First-principles data

formula	theory	minimum V-V distance [angstrom]
Σ5 (310)[001] symmetric tilt grain boundary in bcc V	r2SCAN	2.32